{"formula": "orthorhombic GaNi8Ge2", "sg": "Immm, No. 71", "xc": "DFT (r2SCAN)", "minimum Ni–Ge interatomic distance [angstrom]": 2.37, "minimum Ni–Ga interatomic distance [angstrom]": 2.46, "closest Ni–Ni contact distance [angstrom]": 2.48}
{"formula": "rhombohedral UCe3Li3Se8", "sg": "R-3m, No. 166", "xc": "r²SCAN+rVV10", "minimum U–Se interatomic distance [angstrom]": 2.85, "minimum Li–Se interatomic distance [angstrom]": 2.87, "minimum Ce–Se interatomic distance [angstrom]": 2.96}
{"formula": "tetragonal MnMgSi", "sg": "P4/nmm, No. 129", "xc": "DFT (r2SCAN)", "minimum Mn–Si interatomic distance [angstrom]": 2.49, "minimum Mg–Si interatomic distance [angstrom]": 2.74}
{"formula": "Y2GaSiI2", "sg": "P3m1", "xc": "r²SCAN+rVV10", "minimum Ga–Si interatomic distance [angstrom]": 2.40, "minimum Y–Ga interatomic distance [angstrom]": 2.95, "minimum Y–Si interatomic distance [angstrom]": 2.96, "minimum Y–I interatomic distance [angstrom]": 3.11}
{"formula": "tetragonal Zn5Zr4Sc", "sg": "P4/mmm, No. 123", "xc": "DFT (r2SCAN)", "minimum Sc–Zn interatomic distance [angstrom]": 2.86, "minimum Zr–Zn interatomic distance [angstrom]": 2.88}
{"formula": "La2NiRh", "sg": "Amm2", "xc": "DFT (r2SCAN)", "minimum Ni–Rh interatomic distance [angstrom]": 2.79, "minimum La–Rh interatomic distance [angstrom]": 2.93, "minimum La–Ni interatomic distance [angstrom]": 2.94}
{"formula": "MgUF5", "sg": "C2/c", "xc": "r²SCAN+U", "minimum Mg–F interatomic distance [angstrom]": 1.94, "minimum U–F interatomic distance [angstrom]": 2.27}
{"formula": "tetragonal CuCoTi2", "sg": "P4/mmm, No. 123", "xc": "DFT (r2SCAN)", "minimum Ti–Co interatomic distance [angstrom]": 2.60, "minimum Ti–Cu interatomic distance [angstrom]": 2.65}